r²SCAN predicts that monoclinic Al4Mo (Cm) (structure optimized with r2SCAN, axes chosen so that b > a > c) has a Fermi velocity averaged over the Fermi surface of 3.05 ×10⁵ m/s.

RPBE gives cubic niobium nitride (Fm-3m) (sheared along [11-2] on (111), cell otherwise free to relax) (remark: the same calculation in r2SCAN missed its lab check; in r2SCAN the structure is unstable, or nearly so, even before it's strained; earlier instabilities weren't tested) an ideal shear strength (first maximum of the true stress) of 10.7 GPa.

PBE0-D3(BJ)//ωB97X-D3(BJ) gives the gas-phase dissociative electron attachment e⁻ + InMe(vinyl) → InMe⁻ + C2H3 (remark: not checked against measurements) a thermochemical threshold at 0 K of 1.22 eV.

optB88-vdW//rev-vdW-DF2 predicts that the reaction Al(acac)Cl* → AlCl* + acac* on Al-terminated θ-CuAl2(001) (acac: acetylacetonate) (remark: the same calculation in rev-vdW-DF2 missed its lab check; the surface itself rearranges; DFT didn't follow the whole path) has an activation energy (Ea) relative to the adsorbed reactant state of 0.79 eV.

collision-limit rate theory on PBE0-D3(BJ)//ωB97X-D3(BJ) predicts that the ligand redistribution ScCl3(g) + Al(C2H5)3(g) → Sc(C2H5)Cl2(g) + Al(C2H5)2Cl(g) (remark: not checked against measurements; no saddle was found, and the real rate may be far lower; the pair may be trapped as a complex) has a base-10 logarithm of an upper limit to the limiting high-pressure rate constant k∞ in cm³ molecule⁻¹ s⁻¹ at 100 °C of -11.6, a base-10 logarithm of an upper limit to the limiting high-pressure rate constant k∞ in cm³ molecule⁻¹ s⁻¹ at 200 °C of -11.0, a base-10 logarithm of an upper limit to the limiting high-pressure rate constant k∞ in cm³ molecule⁻¹ s⁻¹ at 300 °C of -10.5 and a base-10 logarithm of an upper limit to the limiting high-pressure rate constant k∞ in cm³ molecule⁻¹ s⁻¹ at 400 °C of -10.2.

optB88-vdW//rev-vdW-DF2 predicts that CHCHCHCHC(a) → CCHCHCHC(a) + H(a) on the Ir(211) facet (remark: the same calculation in rev-vdW-DF2 missed its lab check) has an activation energy (Ea) relative to the adsorbed reactant state of 0.41 eV.

ωB97M-V//r2SCAN+rVV10 predicts that the reaction Co(NH3)* + NH3(g) → Co(NH3)2* at a top Co atom (originally bonded to 5 Cl) on (10-14) facet of CoCl2 (cell area 1.49 nm²) (remark: not checked against measurements) has an energy of reaction for ligand uptake of -0.74 eV.

r2SCAN+rVV10 on rescaled rev-vdW-DF2 geometries predicts that substitutional W at a site 2.2 Å below the Ta(110) surface (remark: the same calculation in rev-vdW-DF2 missed its lab check on pure metals) has a substitution energy of W for Ta relative to bulk W and bulk Ta of -0.16 eV and a segregation energy relative to the equivalent site 4.6 Å below the surface (negative if this site is favored) of 0.05 eV.